NaInS2 [I-42d] was studied in SCAN0, where its calculated direct band gap equals 3.971 eV.